Computed values

We ran r²SCAN on monoclinic Ga3AlN3Sb in Cm, no. 8 and found that its average distance from the Ga site to its 3 nearest neighbors is 2.051 Å.